{"compound": "CuBC4N4", "space_group": "P-43m", "system": "Se substituting for Cu, 1 in 4", "method": "DFT-PBEsol", "a-axis length [angstrom]": 5.476, "average bond length at the dopant site (4 nearest neighbors) [angstrom]": 2.467, "lattice volume change on a per-atom basis [%]": 5.935}